First-principles data

When the gas-phase ion-pair formation e⁻ + PMe2(NCO) → PMe2⁺ + NCO⁻ + e⁻ is calculated with PBE0-D3(BJ)//ωB97X-D3(BJ) (remark: not checked against measurements), the 0 K thermochemical limit for the reaction is 8.40 eV.